First-principles data

RuV2O5 (C2, no. 5) by r²SCAN+U → magnetic moment per atom 0.31 μB per atom
Mn2VO(PO4)2 (I4cm) by r²SCAN+U+rVV10 → magnetic moment per atom 0.00 μB per atom
BaInAlSi (P-1, no. 2) by r²SCAN → mass per unit volume 4.68 g/cc, cohesive energy per atom 3.60 eV/atom, density of states at the Fermi energy 0.067 per eV per atom
Zr3NbFe8 (P-4m2, no. 115), (102) face by r²SCAN+rVV10 → E_surf 2.77 J/m²
TiVN2 (Pmmn, no. 59), (102) face by r²SCAN → WF 2.98 eV
TiTa2O6 (C2/m, no. 12) by r²SCAN+U → magnetic moment per atom 0.00 μB per atom
NiPd3Cu2 (P-3m1, no. 164) by GGA-PBEsol (remark: the magnetic order is undecided) → site magnetic moment (max.) 0.82 μ_B, spontaneous magnetization 0.16 T, abs(P(E_F)) 59 %, ferromagnetic stabilization energy relative to the lowest competing magnetic order 0.0 meV per magnetic atom
Sr2Mo2O5 (Cmmm, no. 65) by r²SCAN → site magnetic moment (max.) 0.95 μ_B, spontaneous magnetization 0.00 T, abs(P(E_F)) 0.00 %
Nb2MoSi2 (P4/mbm, no. 127) by r²SCAN → mass per unit volume 7.32 g/cc, formation energy with respect to competing phases 36 meV atom⁻¹, cohesive energy per atom 6.15 eV/atom, density of states at the Fermi energy 0.54 per eV per atom
BaPt2Al2 (I4/mmm, no. 139) by r²SCAN → E_f -1.00 eV/atom
Mg2SiSe4 (I-4, no. 82), (110) face by r²SCAN+rVV10 (remark: perhaps lowered by a distortion) → E_surf 0.59 J/m²
Ca4Ti3VN8 (P4mm), double counting: fixed, bands: r2scan, kelvin: 600 by r²SCAN+DMFT at 600 K with a fixed double counting, paramagnetic → calculated paramagnetic-phase band gap from dynamical mean-field theory 0.0 eV, largest screened local moment along one axis from paramagnetic DMFT 0.75 μ_B, largest unscreened (instantaneous) local moment along one axis within DMFT 1.68 μ_B
Nb3N2 (P6322, no. 182) by r²SCAN → mean atomic volume 12.7 Å³ per atom
Y3AlN4 (Pmc21, no. 26) by r²SCAN → mean atomic volume 13.7 Å³ per atom
Co2Rh (P63/mmc, no. 194), (10-11) face by r²SCAN → E_surf 2.51 J/m²
InAlSe2S (P3m1, no. 156) by r²SCAN+rVV10 → magnetic moment per atom 0.00 μB per atom